Computed values

| compound | system | theory | remark | core-level Pt 4f7/2 binding-energy shift (relative to Pt bonded to 8 C in gaseous Pt(MeCp)Me3) [eV] |
|---|---|---|---|---|
| clean Ge(100)-p(2×2) with buckled dimers | Pt atom (in C8H13Pt; bonded to 7 C, and to Ge of the surface) of reacted Pt(MeCp)Me3 (split into C8H13Pt (on Ge) and CH3 (on Ge)), adsorbed at an areal density of 0.78/nm² | HSE06 ΔSCF on r2SCAN+rVV10 geometries | not checked against measurements; other products may be lower; less sure for a transition metal in a compound | -0.99 |
| bare, unpassivated (10-10) GaN | Pt atom (bonded to 4 C, and to N of the surface) of intact adsorbed Pt(MeCp)Me3, adsorbed at an areal density of 1.01/nm² | HSE06 ΔSCF on r2SCAN+rVV10 geometries | not checked against measurements; partly dissociated, with a bond stretched by over 18%; at best metastable, as a reacted form is lower; less sure for a transition metal in a compound | -0.30 |